First-principles data

formula & symmetry & case & functional & remark & ²⁷Al principal hyperfine constant Aii (smallest in magnitude) [MHz] & principal ²⁷Al hyperfine coupling of second-largest magnitude [MHz] & largest-magnitude principal value of the ²⁷Al hyperfine tensor [MHz] \\
\hline
wurtzite AlN & P63mc & Ca on Al's site next to Zn on Al's site, charge -1, spin 1/2, about Cs symmetry, nucleus: Al with 4 N at 1.87 to 1.90 Å, 4.5 Å from the atom with the most spin, mean of 2 alike & HSE & rough, as it's sensitive to the k-mesh; the isotropic part lacks core polarization & 1.15 & 1.16 & 4.89 \\
corundum (Al2O3) & - & Re-for-Al substitution (Re_Al), charge +1, spin 3/2, about C3 symmetry, nucleus: Al with 6 O at 1.85 to 1.97 Å, 3.3 Å from the atom with the most spin, mean of 3 alike & HSE & the isotropic part lacks core polarization & 4.66 & 4.82 & 7.09 \\